DFT results

Compound, System, Method, Remark, Result
a free-standing (111) film of 5 cation layers cut from cubic P-43m HfO2, "at -4.5% biaxial strain, bare, held to its symmetry", r2SCAN+rVV10, not checked against measurements; keeps its phase only while its symmetry is held; the k-mesh can miss a band edge, "electron affinity (from the bulk band edge, polarization's positive face) 3.02 eV; electron affinity (from the bulk band edge, polarization's negative face) 2.65 eV"
unsupported (111) nanosheet comprising 5 cationic layers of orthorhombic Pca21-Hf0.5Zr0.5O2, "c as the polar axis, Hf layers alternating with Zr layers, each surface carrying 2 adsorbed H2O per 45 Å²", r2SCAN+rVV10, not checked against measurements; sensitive to the arrangement of H; the k-mesh can miss a band edge, "electron affinity (from the bulk band edge, polarization's positive face) 1.94 eV; electron affinity (from the bulk band edge, polarization's negative face) 3.37 eV"
unsupported (010) nanosheet comprising 4 cationic layers of orthorhombic Pca21-ZrO2, "bulk P ∥ c, clean slab", one-shot HSE06 on r2SCAN+rVV10 orbitals and geometries, not checked against measurements; the k-mesh can miss a band edge, "electron affinity (from the bulk band edge, mean of both faces) 2.77 eV"